Q: What does optB88-vdW//rev-vdW-DF2 give for the surface reaction MoCl(ads) → Mo(ads) + Cl(ads) on Mo(321) (remark: this method puts whole depositions too far uphill)?
A: The reaction energy (each species adsorbed separately) is -0.10 eV.

Q: What does r2SCAN+rVV10//rev-vdW-DF2 give for *CH₂CHC → *CHCHC + *H over Rh(111) (remark: not checked against measurements; the slab's lower magnetic state isn't used)?
A: The reaction energy (each species adsorbed separately) is -0.09 eV.

Task: estimate the ωB97M-V//r2SCAN+rVV10 result for the reaction [C5H9O2]* + HfCp(NMe2)3 → NMe2* + [C5H9O2]Hf(C5H5)(NMe2)2 (HfCp(NMe2)3 = (cyclopentadienyl)tris(dimethylamido)hafnium) at a full inhibitor layer of pivalic acid (bound by tBuCOOH + OH* → C5H9O2* + H2O; 2.8 per nm²) on a-SiO₂ with a surface OH coverage of 4.1 per nm² (supercell area of 1.45 nm²) (remark: not checked against measurements; one patch of a glass that a learned potential made; the slab has a lower form).
Answer: reaction energy (from the separated reactants to the adsorbed products) -1.39 eV and reaction energy (from the separated reactants to the separated products) -0.89 eV

Task: estimate the optB88-vdW//rev-vdW-DF2 result for N₂H₄* → 2 NH₂* on NH-precovered Ru(0001) (9.8 NH/nm²) (A = 1.02 nm²) (remark: not checked against measurements; the layer rearranges into a higher form than its reference, and a lower one may exist).
Answer: reaction energy (each species adsorbed separately) -1.02 eV

Q: What does rev-vdW-DF2 give for MoOCl₄* → MoOCl₃* + Cl* on the Si-terminated Mo₃Si(110) surface (remark: this method puts whole depositions too far uphill)?
A: The reaction energy (each species adsorbed separately) is -0.45 eV.

Q: What does HSE06-D3(BJ)//r2SCAN+rVV10 give for the reaction PH2(tBu) → PH2* + tBu* (PH2(tBu) = (tert-butyl)phosphine) on clean p(2×2)-reconstructed Si₀.₅Ge₀.₅(100) surface with asymmetric dimers (supercell area of 1.22 nm²) (remark: not checked against measurements; one random arrangement of the alloy)?
A: The reaction energy (from the separated reactants to the adsorbed products) is -1.94 eV.

Q: What does r2SCAN+rVV10 give for the reaction Hf(NEtMe)4 → Hf(NEtMe)3* + NEtMe* (with further changes of bonds; Hf(NEtMe)4 = tetrakis(ethylmethylamido)hafnium) on bare C54-phase TiSi₂(001) (supercell area of 1.57 nm²) (remark: not checked against measurements; other bonds change too; the slab has a lower form)?
A: The reaction energy (from the separated reactants to the adsorbed products) is -3.00 eV.

Task: estimate the HSE06-D3(BJ)//r2SCAN+rVV10 with a CCSD(T) cluster correction result for the etch step (*Si)2(*SiH)SiF + H2O2(g) → (*Si)2SiF(OH) + *SiH(OH) (H2O2 breaking the Si-Si dimer bond) on H-terminated Si(100)-(2×1), one H per dimer atom (cell area 1.18 nm²) (remark: not checked against measurements; other bonds change too).
Answer: reaction energy (from the separated reactants to the product) -5.38 eV

Task: estimate the r2SCAN+rVV10 result for the reaction Si(nPr)(OMe)3 → Si(nPr)(OMe)2* + OMe* (Si(nPr)(OMe)3 = trimethoxy(propyl)silane) on a-MoO₃ surface (4.1 OH nm⁻²) representing the native oxide of molybdenum (supercell area of 1.46 nm²) (remark: not checked against measurements; one patch of a glass that a learned potential made).
Answer: reaction energy (from the separated reactants to the adsorbed products) -1.40 eV

Q: What does r2SCAN+rVV10//rev-vdW-DF2 give for *CH₃C(O)N → *CH₃CO + *N over Ni(111) (remark: not checked against measurements)?
A: The reaction energy (each species adsorbed separately) is 0.68 eV.

Task: estimate the HSE06-D3(BJ)//r2SCAN+rVV10 result for the reaction [C5H8O2]H* + RuO4 → [C5H8O2]ORuO2(OH)* at a full inhibitor layer of pivalic acid (bound by tBuCOOH + NH2* → C5H9O2* + NH3; 3.4 per nm²) on non-crystalline Si₃N₄ with 4.3 surface NH₂ and 4.3 surface NH per square nanometer (supercell area of 1.16 nm²) (remark: not checked against measurements; its edge-sharing tetrahedra may be unusually reactive; one patch of a glass that a learned potential made; the slab has a lower form).
Answer: reaction energy (from the separated reactants to the adsorbed products) -1.76 eV

Task: estimate the optB88-vdW//rev-vdW-DF2 result for surface decomposition of SiH₂I* to SiHI* + H* on the Si termination of tetragonal-phase MoSi₂(112) (remark: not checked against measurements).
Answer: reaction energy (each species adsorbed separately) -0.30 eV

Task: estimate the optB88-vdW//rev-vdW-DF2 result for NiCl₂* + H* -> NiCl* + HCl* on Ni/Si-terminated NiSi (111) (remark: this method puts whole depositions too far uphill).
Answer: reaction energy (each species adsorbed separately) 1.16 eV

Task: estimate the optB88-vdW//rev-vdW-DF2 result for SiH₂N(CH₃)₂* dissociation into N(CH₃)₂* and SiH₂* on the Co/Si-terminated CoSi(100) surface (remark: not checked against measurements).
Answer: reaction energy (each species adsorbed separately) 0.27 eV

Q: What does RPBE//rev-vdW-DF2 give for *WO₂F → *WO₂ + *F over W(110) (remark: this method puts whole depositions too far uphill)?
A: The reaction energy (each species adsorbed separately) is 0.16 eV.

Q: What does r2SCAN+rVV10 give for the reaction OH* + HCOOH → O2CH* + H2O on a-HfO₂ with a surface OH coverage of 6.7 per nm² (supercell area of 1.19 nm²) (remark: not checked against measurements; one patch of a glass that a learned potential made)?
A: The reaction energy (from the separated reactants to the adsorbed products) is -1.61 eV, the reaction energy (from the separated reactants to the separated products) is -0.44 eV and the desorption energy of the gaseous product is 1.18 eV.

Task: estimate the RPBE//rev-vdW-DF2 result for the reaction CH₃C(CH)C(CH₂)CH₃* → CH₃C(C)C(CH₂)CH₃* + H* on Ru/Si-terminated CsCl-type RuSi(110) (remark: not checked against measurements).
Answer: reaction energy (each species adsorbed separately) 0.29 eV

Task: estimate the RPBE//r2SCAN+rVV10 result for the reaction CH3* + H* → CH4(g) (recombinative desorption) at two neighbouring top atoms (Ga-CH3 and Ga-H) on otherwise H-terminated GaN(0001) with one In atom substituted at the nearest equivalent top-layer site not bonded to the reaction site (0.75 ML H coverage, 1.05 nm² surface cell) (remark: not checked against measurements).
Answer: reaction energy (to the separated products) 1.41 eV, reaction energy (to the adsorbed products, before desorption) 1.67 eV and desorption energy of the gaseous product -0.26 eV

Task: estimate the optB88-vdW//rev-vdW-DF2 result for the reaction HMe-amd* → Me-amd* + H* on Al/Co-terminated CoAl(110) (HMe-amd: N,N'-dimethylacetamidine, Me-amd: N,N'-dimethylacetamidinate) (remark: not checked against measurements).
Answer: reaction energy (each species adsorbed separately) -0.62 eV

Q: What does rev-vdW-DF2 give for Ti(CH₂)(CH₃)* dissociation into Ti(CH₃)* and CH₂* on the N/Ti-terminated TiN(100) surface (remark: this method puts whole depositions too far uphill)?
A: The reaction energy (each species adsorbed separately) is 1.90 eV.

Q: What does r2SCAN+rVV10//rev-vdW-DF2 give for the reaction Ni(dmap)2* → Ni(dmap)* + dmap* on Al/Ni-terminated NiAl(110) (dmap: 1-dimethylamino-2-propoxide) (remark: this method puts whole depositions too far uphill)?
A: The reaction energy (each species adsorbed separately) is -0.97 eV.